Formula  Space group  Case  Theory  Remark  Result
Cl adsorbed on clean Al(100), coverage 0.8 nm⁻²  -  periodic surface cell, 1.27 nm² in area  r2SCAN+rVV10  -  number of broken back bonds per cell 0.0
MoF$_6$ adsorbed on the bare a-InGaZnO$_4$ surface (a = amorphous)  -  molecular adsorption, coverage 0.86 nm⁻²  rev-vdW-DF2//r2SCAN+rVV10  not checked against measurements; partly dissociated, with a bond stretched by over 18%; one small patch, and a learned potential made the glass; a bond of the surface opens  E$_{slab}$+ads − E$_{slab}$ − E$_{ads}$,free -2.04 eV
unpassivated clean InAs(110) surface  -  reaction Al (adatom) + In (top layer) → Al (top layer) + In (adatom) (an adatom's exchange into the top layer), slab model with a 1.57 nm² lateral cell  rev-vdW-DF2//r2SCAN+rVV10  not checked against measurements; its electronic state is in doubt  energy change of the reaction -0.83 eV
In$_2$O$_3$(001) (bixbyite, Ia-3) with an amorphous Al$_2$O$_3$ overlayer  -  O atom (bonded to 4 In at 2.12 to 2.22 Å; 7.4 Å into the bixbyite In2O3 from the interface) in a stack  r2SCAN ΔSCF on HSE06 geometries  atoms' shifts narrowly missed their lab check; one small model of the interface  core-level O 1s binding-energy shift (relative to the mean line inside the bixbyite In2O3) 0.04 eV
DB_N (back bonds to two Si) near the Si(001)/SiO$_2$ interface (nitrided SiO$_2$)  -  1.9 Å into the amorphous SiO2 from interface 2, total charge -1, reaction: N-H → bare N + H in a nearby bond  r²SCAN  one path at one site in one model; the products have a lower arrangement; not checked against measurements  backward barrier 0.16 eV
wurtzite-structure GaN with 8.33% of its cation sites occupied by B  -  uniform switching path through layered-hexagonal, (0001) film, ε$_{biax}$ = -3%, one quasirandom Ga$_{44}$B$_4$N$_{48}$ cell  r2SCAN+rVV10  -  switched charge density along c divided by two (P$_s$) 150.8 μC cm⁻²; mean distance moved by the anions relative to the cations 1.346 Å; path-averaged Z* per anion -2.88 e
gas-phase reaction Hacac → CH3C(O)CHCCH2 + H2O  -  Hacac: acetylacetone (enol)  rev-vdW-DF2//PBE0-D3(BJ)  not checked against measurements  Δ$_r$H(298 K) 176.5 kJ mol⁻¹
an isolated pair of neutral As and Sn atoms  -  lowest electronic state found, head-on collision, by centre-of-mass energy  scalar-relativistic ωB97M-V  not checked against measurements  distance of closest approach at 1000 eV 0.656 Å; distance of closest approach at 3000 eV 0.4663 Å
the gas-phase dissociative ionization e⁻ + AlH2(NCO) → AlH(NCO)⁺ + H + 2 e⁻  -  -  ωB97M-V//ωB97X-D3(BJ)  not checked against measurements  reaction threshold energy from thermochemistry at 0 K 10.81 eV
clean GaAs(001) beta2(2x4)  -  reaction HCl(g) → Cl* + H* (dissociative adsorption) at the two atoms of one dimer (bare As and bare As), for a top dimer in a 2.55 nm² periodic cell  HSE06-D3(BJ)//r2SCAN+rVV10  not checked against measurements  binding energy before reaction (negative if bound) -0.37 eV; reaction energy relative to the separated reactants 0.54 eV
beta-Si3N4  P63/m  interstitial Rh, net spin 2 μB at charge +1 and 1 μB at charge 0  HSE06  -  ΔQ (+1/0) 1.40 amu^½ Å; maximum displacement of any atom between the q = +1 and q = 0 geometries 0.21 Å
gas-phase reaction Al(N(CH3)2)2I → Al(N(CH3)2)(CH3N)I + CH3  -  -  CCSD(T)//PBE0-D3(BJ)  not checked against measurements  Δ$_r$H(298 K) 363.8 kJ mol⁻¹
an SnS-type monolayer of GeS  -  at +2% strain along the zigzag axis with the other axis held, relaxed from a polar start  r²SCAN  not checked against measurements  vacuum-aligned VBM (upper-side vacuum) -5.362 eV; conduction band minimum relative to the top vacuum level -3.241 eV
amorphous Al2O3 with 7.2 OH per nm²  -  reaction [C2H5O]* + HfCl4 → Cl* + [C2H5O]HfCl3 at a full inhibitor layer of ethanol (bound by EtOH + OH* → C2H5O* + H2O; 5.4 per nm²), less one molecule per cell,, 1.11 nm² cell  rev-vdW-DF2//r2SCAN+rVV10  not checked against measurements; one patch of a glass that a learned potential made; the slab has a lower form  overall reaction energy, separated reactants to separated products 0.25 eV
a free-standing (110) film of 8 cation layers cut from rutile (P42/mnm) TiO2  -  bare  one-shot HSE06 on r2SCAN+rVV10 orbitals and geometries  not checked against measurements; these methods wrongly put other TiO2 phases below rutile  E − E$_{bulk}$(rutile, P42/mnm) 75.7 meV per cation
Cp adsorbed on Al/Ni-terminated NiAl(110) precovered with 12.8 Al per nm²  -  0.94 nm² cell  rev-vdW-DF2  -  shortest C–Al bond length between adsorbate and surface 2.29 Å; carbon–carbon bond length in the adsorbate 1.42 Å